Mg3NiS4 (space group R-3m) | r2SCAN | formation energy -1.33 eV/atom
LaCr2SiN (space group Cmcm) | r2SCAN | formation energy -0.76 eV/atom
FeVF₄ (space group P2₁/c) | r2SCAN+U | net spin moment 0.00 μB/atom
MgZrN₂ (space group Fd3̄m) | PBE | net spin moment 0.00 μB/atom
AgGaO2 (space group I-42d) | HSE06 | calculated smallest valence-to-conduction band separation at the same k-point 1.76 eV | ρ_calc 6.35 g/cm³ | signed distance to the hull of all other phases (positive above) 44 meV atom⁻¹ [observed: AgGaO2 (β, cristobalite structure, Pna21): band gap = 2.18 eV]
chalcopyrite-type zinc tin antimonide | r2SCAN+rVV10 | net spin moment 0.00 μB/atom
Rb₃Co₂O₅ (space group Cm) | r2SCAN+U | calculated band gap 1.45 eV
MnFe₂ReO₆ (space group R3) | r2SCAN+U | maximum magnetic moment on an individual atom 4.06 Bohr magnetons | magnetisation μ_0M 0.22 T | energy by which FM order is favored over the best competing order -44.7 meV per magnetic atom